clean Ru(0001) surface, reaction Ru(tmm)(CO)3 → C7H5O3Ru* + H* (by C-H scission; Ru(tmm)(CO)3 = tricarbonyl(trimethylenemethane)ruthenium) at a full inhibitor layer of butanal (bound by butanal → C4H7O* + ½ H2; 3.8 per nm²), cell footprint 1.57 nm², gas pressure set to 10 Pa; transition-state theory on r²SCAN+rVV10 (remark: not checked against measurements; assumes that the H is carried off; the inhibitors move aside, over an unknown barrier; with estimated vibrations); log10 of the net rate per site in s⁻¹, ignoring competing reactions (150 °C) -6.7; log10 of the net rate per site in s⁻¹, ignoring competing reactions (250 °C) -5.7; log10 of the net rate per site in s⁻¹, ignoring competing reactions (350 °C) -4.9
amorphous Al2O3 with 7.2 OH/nm², reaction O-H* + Mo(NMe2)4 → O-Mo(NMe2)3* + HNMe2 (Mo(NMe2)4 = tetrakis(dimethylamido)molybdenum) at a full inhibitor layer of aniline (bound by aniline + OH* → C6H6N* + H2O; 4.5 per nm²), less one molecule per cell,, cell footprint 1.11 nm², gas pressure set to 10 Pa; transition-state theory on HSE06-D3(BJ)//r²SCAN+rVV10 (remark: not checked against measurements; from a constrained structure, not a true saddle; one patch of a glass that a learned potential made; the final products' energy is unknown; the slab has a lower form; with estimated vibrations); log10 of the net rate per site in s⁻¹, ignoring competing reactions (150 °C) -57.9; log10 of the net rate per site in s⁻¹, ignoring competing reactions (250 °C) -47.8; log10 of the net rate per site in s⁻¹, ignoring competing reactions (350 °C) -41.0
amorphous HfO2 with 6.7 OH per nm², reaction Hf(NMe2)4 → HfC8H24N4(H)* (in which the surface's O-H bond parts, with what it took from the surface in brackets; Hf(NMe2)4 = tetrakis(dimethylamido)hafnium) at a full inhibitor layer of CF3COOH (bound by CF3COOH + OH* → C2O2F3* + H2O; 4.2 per nm²), less one molecule per cell,, 1.19 nm² cell, gas at 10 Pa; transition-state theory on optB88-vdW//r²SCAN+rVV10 (remark: not checked against measurements; from a constrained structure, not a true saddle; one patch of a glass that a learned potential made; the product can fall back, so it assumes a further step that takes 1 s; with estimated vibrations); log10 of the net rate per site in s⁻¹, ignoring competing reactions (150 °C) -4.4; log10 of the net rate per site in s⁻¹, ignoring competing reactions (250 °C) -7.5; log10 of the net rate per site in s⁻¹, ignoring competing reactions (350 °C) -9.6
amorphous SiO2 with 4.1 OH/nm², reaction O-H* + Ru(cymene)(chd) → O-Ru(cymene)(chd·H)* (Ru(cymene)(chd) = (1,3-cyclohexadiene)(p-cymene)ruthenium) at a full inhibitor layer of acetic acid (bound by AcOH + OH* → C2H3O2* + H2O; 3.4 per nm²), cell footprint 1.45 nm², gas pressure set to 10 Pa; transition-state theory on HSE06-D3(BJ)//r²SCAN+rVV10 (remark: not checked against measurements; a spectator ligand has slipped on or left its metal; no saddle was found; one patch of a glass that a learned potential made; the product can fall back, so it assumes a further step that takes 1 s; the products lie above the transition state; the slab has a lower form; with estimated vibrations); log10 of the net rate per site in s⁻¹, ignoring competing reactions (150 °C) -33.2; log10 of the net rate per site in s⁻¹, ignoring competing reactions (250 °C) -30.0; log10 of the net rate per site in s⁻¹, ignoring competing reactions (350 °C) -27.8
amorphous Si3N4, surface groups: 4.3 NH2/nm² + 4.3 NH/nm², reaction Ru(chd)(CO)3 → RuC9H8O3(NH2)* (in which the surface's Si-N bond parts, with what it took from the surface in brackets; Ru(chd)(CO)3 = tricarbonyl(1,3-cyclohexadiene)ruthenium) at a full inhibitor layer of acetylacetone (enol) (bound by Hacac + NH2* → C5H7O2* + NH3; 3.4 per nm²), cell footprint 1.16 nm², gas pressure set to 10 Pa; transition-state theory on ωB97M-V//r²SCAN+rVV10 (remark: not checked against measurements; from a constrained structure, not a true saddle; its edge-sharing tetrahedra may be unusually reactive; one patch of a glass that a learned potential made; the final products' energy is unknown; the slab has a lower form; with estimated vibrations); log10 of the net rate per site in s⁻¹, ignoring competing reactions (150 °C) -49.7; log10 of the net rate per site in s⁻¹, ignoring competing reactions (250 °C) -40.8; log10 of the net rate per site in s⁻¹, ignoring competing reactions (350 °C) -34.7
clean W(110) surface, reaction HfCp(NMe2)3 → Hf(C5H5)(NMe2)2* + NMe2* (HfCp(NMe2)3 = (cyclopentadienyl)tris(dimethylamido)hafnium) at a full inhibitor layer of C6H6 (bound by C6H6 → C6H5* + ½ H2; 2.7 per nm²), cell footprint 1.48 nm², gas pressure set to 10 Pa; transition-state theory on rev-vdW-DF2//r²SCAN+rVV10 (remark: not checked against measurements; from a constrained structure, not a true saddle; the final products' energy is unknown; the inhibitors move aside, over an unknown barrier; with estimated vibrations); log10 of the net rate per site in s⁻¹, ignoring competing reactions (150 °C) -34.0; log10 of the net rate per site in s⁻¹, ignoring competing reactions (250 °C) -28.9; log10 of the net rate per site in s⁻¹, ignoring competing reactions (350 °C) -25.3
clean Mo(110) surface, reaction Mo(CO)6 → Mo(CO)5* + CO* at a full inhibitor layer of methanethiol (bound by MeSH → CH3S* + ½ H2; 7.8 per nm²), less one molecule per cell,, cell footprint 1.54 nm², gas pressure set to 10 Pa; transition-state theory on optB88-vdW//r²SCAN+rVV10 (remark: not checked against measurements; from a constrained structure, not a true saddle; other bonds change too; the inhibitors move aside, over an unknown barrier; with estimated vibrations); log10 of the net rate per site in s⁻¹, ignoring competing reactions (150 °C) -20.9; log10 of the net rate per site in s⁻¹, ignoring competing reactions (250 °C) -17.6; log10 of the net rate per site in s⁻¹, ignoring competing reactions (350 °C) -15.3
bare TiN(100) slab, reaction Ru(tmm)(CO)3 → Ru(tmm)(CO)2* + CO* (Ru(tmm)(CO)3 = tricarbonyl(trimethylenemethane)ruthenium) at a full inhibitor layer of ethanethiol (bound by EtSH → C2H5S* + ½ H2; 5.0 per nm²), cell footprint 1.78 nm², gas pressure set to 10 Pa; transition-state theory on optB88-vdW//r²SCAN+rVV10 (remark: not checked against measurements; a higher saddle may lie on the way; from a constrained structure, not a true saddle; its electronic state is in doubt; the product can fall back, so it assumes a further step that takes 1 s; with estimated vibrations); log10 of the net rate per site in s⁻¹, ignoring competing reactions (150 °C) -24.4; log10 of the net rate per site in s⁻¹, ignoring competing reactions (250 °C) -22.4; log10 of the net rate per site in s⁻¹, ignoring competing reactions (350 °C) -20.9